{"compound": "stannite Cu2HgSnSe4", "system": "dilute-limit Al incorporation", "method": "r2SCAN", "remark": "it replaces Sn; with a chemical potential of -0.57 eV for the replaced atom", "heat of solution from its element [eV]": -1.88}
{"compound": "zirconium silicon selenide (ZrSiSe)", "space_group": "No. 129", "system": "dilute-limit As incorporation", "method": "r2SCAN", "remark": "it replaces Se; with a chemical potential of -1.65 eV for the replaced atom", "heat of solution from its element [eV]": -0.53}
{"compound": "hcp ruthenium", "space_group": "No. 194", "system": "dilute-limit Sb incorporation", "method": "r2SCAN", "remark": "it replaces Ru", "heat of solution from its element [eV]": 0.91, "heat of solution at saturation [eV]": 1.34, "change of volume [Å³ per solute atom]": 6.0, "strongest binding with a neighbouring vacancy [eV]": 0.69}
{"compound": "delta1-molybdenum mononitride", "system": "dilute O dopant on a N site", "method": "r2SCAN", "remark": "with a chemical potential of -1.09 eV for the replaced atom", "heat of solution from its element [eV]": -1.53}
{"compound": "FePd2Se2", "space_group": "No. 72", "system": "dilute-limit S incorporation", "method": "r2SCAN", "remark": "it replaces Se; with a chemical potential of -0.63 eV for the replaced atom", "heat of solution from its element [eV]": -0.68}
{"compound": "ZrGe2", "space_group": "Cmcm", "system": "dilute Ca solute", "method": "r2SCAN", "remark": "it replaces Zr; with a chemical potential of -1.88 eV for the replaced atom", "heat of solution from its element [eV]": -1.01}
{"compound": "TaRhGe", "space_group": "Pnma", "system": "dilute Ga solute", "method": "r2SCAN", "remark": "it replaces Ge; with a chemical potential of -0.69 eV for the replaced atom", "heat of solution from its element [eV]": -0.39}
{"compound": "Sc2Co21B6", "space_group": "No. 225", "system": "dilute-limit Te incorporation", "method": "r2SCAN", "remark": "it replaces Sc; with a chemical potential of -1.66 eV for the replaced atom", "heat of solution from its element [eV]": 0.31}